First-principles data

PBE0-D3(BJ)//ωB97X-D3(BJ) run on vapor-phase ligand metathesis of Mo(CH₂CHCH₂)₄ with AlH₃ giving MoH(CH₂CHCH₂)₃ and AlH₂(CH₂CHCH₂) (remark: not checked against measurements; a lower saddle may exist; one step's saddle wasn't found in DFT) finished: TS enthalpy at 298 K relative to separated reactants (singlet pathway, step 1 of 2) = 10.2 kJ mol⁻¹
r²SCAN-D4//ωB97X-D3(BJ) run on gas-phase reaction RhF₆ + CH₃SH → Rh(CH₃S)F₅ + HF (remark: the same calculation in ωB97M-V missed its lab check on activation energies; DFT didn't confirm the whole path) finished: transition-state enthalpy (298 K, quartet, step 2 of 2) relative to infinitely separated reactants = -108.9 kJ mol⁻¹
CCSD(T)//ωB97X-D3(BJ) run on reaction of ZrF₄ with SiHCl₃ to form Zr(SiCl₃)F₃ and HF in the gas phase (remark: not checked against measurements; DFT didn't confirm the whole path; its basis overbinds saddles with such heavy atoms, so the barrier is probably too low) finished: TS enthalpy at 298 K relative to separated reactants (singlet pathway, step 1 of 2) = 168.0 kJ mol⁻¹
ωB97M-V//ωB97X-D3(BJ) run on gas-phase reaction Ta(OH)₃I₂ + H₂O → Ta(OH)₄I + HI (remark: this method missed its lab check on activation energies) finished: TS enthalpy at 298 K relative to separated reactants (singlet pathway, step 2 of 2) = -22.0 kJ mol⁻¹
PBE0-D3(BJ)//ωB97X-D3(BJ) run on the gas-phase protolysis PtF6 + CH3SH → Pt(CH3S)F5 + HF (remark: the same calculation in ωB97M-V missed its lab check on activation energies; one step's saddle wasn't found in DFT; strong spin-orbit coupling is left out) finished: enthalpy change from the isolated reactants to the transition state of step 2 of 2 on the S = 1 surface at 298 K = -172.4 kJ mol⁻¹
PBE0-D3(BJ)//ωB97X-D3(BJ) run on the gas-phase addition Nb((CH3)3CN)(N(CH3)2)3 + BCl3 → Nb(BCl2NC(CH3)3)(N(CH3)2)3Cl (remark: not checked against measurements) finished: TS enthalpy at 298 K relative to separated reactants (singlet pathway, step 2 of 2) = -97.4 kJ mol⁻¹
PBE0-D3(BJ)//ωB97X-D3(BJ) run on the gas-phase addition MoOCl3 + BCl3 → Mo(BCl2O)Cl4 (remark: not checked against measurements) finished: transition-state enthalpy at 298 K relative to the separated reactants, doublet path, step 1 of 2 = -3.1 kJ mol⁻¹
r²SCAN-D4//ωB97X-D3(BJ) run on gas-phase protolysis ScCp3 + N2H4 → Sc(NH2NH)Cp2 + CpH (remark: the same calculation in ωB97M-V missed its lab check on activation energies) finished: TS enthalpy at 298 K relative to separated reactants (singlet pathway, step 1 of 2) = -13.4 kJ mol⁻¹
ωB97M-V//ωB97X-D3(BJ) run on the gas-phase ligand exchange MoH(O)2Br + AlH3 → MoH2(O)2 + AlH2Br (remark: not checked against measurements) finished: TS enthalpy at 298 K relative to separated reactants (singlet pathway, step 2 of 2) = -135.5 kJ mol⁻¹
PBE0-D3(BJ)//ωB97X-D3(BJ) run on ligand swap between (COD)Pt(CH₃)₂ and SiH₂Cl₂ in the gas phase, forming (COD)PtH(CH₃) + SiHCl₂CH₃, cod: 1,5-cyclooctadiene (remark: not checked against measurements; part of the path wasn't followed, so the barrier may be higher) finished: TS enthalpy at 298 K relative to separated reactants (singlet pathway, step 1 of 2) = 37.5 kJ mol⁻¹
r²SCAN-D4//ωB97X-D3(BJ) (ωB97X-V for some structures) run on gas-phase oxygen transfer Ru(cymene) + N2O → RuO(cymene) + N2, cymene: p-cymene (remark: the same calculation in ωB97M-V missed its lab check on activation energies; a far lower saddle may exist) finished: enthalpy change from the isolated reactants to the transition state of step 2 of 2 on the S = 1 surface at 298 K = -110.3 kJ mol⁻¹
r²SCAN-D4//ωB97X-D3(BJ) run on gas-phase ligand metathesis Cu(acac)2 + SiH₂I₂ → Cu(acac)I + SiH₂IOC(CH₃)(CHC(CH₃)(O)), acac: acetylacetonate (remark: not checked against measurements; part of the path wasn't followed, so the barrier may be higher) finished: transition-state enthalpy at 298 K (relative to the separated reactants, doublet path) = 34.6 kJ/mol
PW6B95-D3(BJ)//ωB97X-D3(BJ) run on the gas-phase ligand exchange Co(EtCp)2 + AlH3 → CoH(EtCp) + AlH2(EtCp) (remark: not checked against measurements) finished: transition-state enthalpy (298 K, quartet, step 1 of 2) relative to infinitely separated reactants = -12.7 kJ mol⁻¹
PW6B95-D3(BJ)//ωB97X-D3(BJ) run on vapor-phase ligand metathesis of ReF₆ with Al(CH₃)₂Cl giving ReClF₅ and Al(CH₃)₂F (remark: not checked against measurements; strong spin-orbit coupling is left out) finished: transition-state enthalpy at 298 K relative to the separated reactants, doublet path, step 2 of 2 = -19.3 kJ mol⁻¹
PW6B95-D3(BJ)//ωB97X-D3(BJ) run on gas-phase ligand metathesis Pt(acac)2 + SiCl₄ → Pt(acac)Cl + SiCl₃OC(CH₃)(CHC(CH₃)(O)), acac: acetylacetonate (remark: not checked against measurements) finished: TS enthalpy at 298 K relative to separated reactants (singlet pathway, step 2 of 2) = 68.3 kJ mol⁻¹
PBE0-D3(BJ)//ωB97X-D3(BJ) (ωB97X-V for some structures) run on gas-phase ligand exchange Ru(acac)2(CO)2 + AlH3 → RuH(acac)(CO)2 + AlH2(acac), acac: acetylacetonate (remark: not checked against measurements; one step's saddle wasn't found in DFT) finished: TS enthalpy at 298 K relative to separated reactants (singlet pathway, step 1 of 2) = -46.0 kJ mol⁻¹